{"formula": "a single Au adatom on Nb(100)", "xc": "r2SCAN+rVV10", "distance to the closest Nb atom at the energetically most favorable site [Å]": 2.83, "height above the topmost atom of the clean surface at the most stable adsorption site [Å]": 1.80, "QTAIM (Bader) charge at the minimum-energy site [e]": -0.93, "adatom local spin magnetic moment, magnitude, by Hirshfeld analysis at the energetically most favourable site [μ_B]": 0.00}